Simulation summary

[a mean-field microkinetic model on rev-vdW-DF2 (worse than guessing on published processes)] plasma-free ALD of iridium on (211)-oriented iridium using cyclopentadienyliridium dicarbonyl and then N₂H₄, doses: 10 Pa for 2 s then 100 Pa for 10 s, with 5 s purges (remark: this model missed its lab check; every site acts as a step edge in the model; the precursor already loosens a ligand as it lands; the model has no sink for the precursor's carbon, so any that stays limits growth; self-limited growth, with solid C favoured; not yet steady): net growth per cycle (GPC) of Ir at 200 °C = 0.28 atoms/nm²